{"formula": "amorphous InGaZnO4 (quenching rate = 270 K/ps) with one O atom replaced by F", "case": "O site, d(O–Ga) = 1.90, 2.04 Å and d(O–In) = 2.12, 2.30 Å in the pristine structure", "xc": "hybrid DFT (HSE06)", "remark": "a learned potential made the glass; not checked against measurements; one site in one model", "reaction energy of filling the O vacancy (negative if favourable) (from ½F2, charge 0 when empty and +1 when filled, Fermi level at the conduction band minimum) [eV]": -4.65, "reaction energy of filling the O vacancy (negative if favourable) (from ½F2, charge +2 when empty and +1 when filled, Fermi level at the conduction band minimum) [eV]": -3.51}